Computed values

| compound | symmetry | theory | remark | energy relative to the composition-weighted average of Ca3Al2As4 and Ca3Ga2As4 in their C2/c forms [meV/atom] |
|---|---|---|---|---|
| Ca3AlGaAs4 | C2 | SCAN | doubtful: it includes the strain energy of another functional's geometry | 0.070 |